interstitial H in amorphous In-Ti oxide (In:Ti = 5:1), charge -1, with H bonded to In at 1.81 Å, In at 2.18 Å, and 2.48 Å from the nearest O | r²SCAN (remark: a learned potential made the glass; this method's wavenumbers just missed their lab check) | highest harmonic wavenumber of H 1533 cm-1 | Bader charge of H -0.48 e
hydrogen interstitial (H_i) in a-In-Hf-Zn-O with In:Hf:Zn = 3:1:2, charge: -1, H–Zn bonds: 1.66 Å and 1.70 Å, nearest O to H: 2.63 Å | r²SCAN (remark: a learned potential made the glass; this method's wavenumbers just missed their lab check) | highest harmonic wavenumber of H 1510 cm-1 | Bader charge of H -0.42 e
amorphous indium tin oxide (In:Sn = 5:1 in atomic ratio) with interstitial hydrogen, charge: -1, H–In bonds: 1.81 Å and 1.94 Å, nearest O to H: 2.60 Å | r²SCAN (remark: a learned potential made the glass; this method's wavenumbers just missed their lab check) | highest harmonic wavenumber of H 1615 cm-1 | Bader charge of H -0.40 e